Simulation summary

When Mn replacing Ga next to F at an interstitial site (Mn_Ga–F_i) in wurtzite GaN [P63mc, #186] (charge +1, spin 1, about Cs symmetry, nucleus: F with 1 Mn at 1.85 Å and 2 Ga at 2.03 Å, part of the defect, 1.85 Å from the atom with the most spin) is calculated with r2SCAN on HSE06 geometries (remark: may be spin-contaminated; in a test radical the isotropic part was over 25% off the all-electron value), the isotropic ¹⁹F hyperfine coupling constant is 18.9 MHz and the anisotropic ¹⁹F hyperfine constant b (A∥ = a + 2b) is -5.07 MHz.